Calculated properties

When a two-dimensional crystal of WSeTe (in-plane ε_xx = ε_yy = -1.2%) is calculated with HSE06@PBE, the valence band maximum below the vacuum level is 4.91 eV.

When a two-dimensional crystal of SnI2 is calculated with PBEsol, the valence band maximum below the vacuum level is 5.81 eV.

When a sheet of CdI2 (-1% biaxial strain in its plane) is calculated with HSE06@PBE, the valence band maximum below the vacuum level is 6.86 eV.

When a two-dimensional crystal of TiS2 (in the unit cell of ZrS2) is calculated with PBE, the valence band maximum below the vacuum level is 6.55 eV.

When a sheet of ZrSSe is calculated with RPBE, the valence band maximum below the vacuum level is 5.76 eV.

We ran LDA on a two-dimensional crystal of GeSe (in-plane ε_xx = ε_yy = +2.25%) and found that its valence band maximum below the vacuum level is 5.20 eV.

We ran LDA on a two-dimensional crystal of Bi5SbTe9 (in-plane ε_xx = ε_yy = -0.5%) and found that its valence band maximum below the vacuum level is 5.43 eV.

When a two-dimensional crystal of GaAlTe2 (in-plane ε_xx = ε_yy = +0.8%) is calculated with PBEsol (remark: doubtful), the valence band maximum below the vacuum level is 5.51 eV.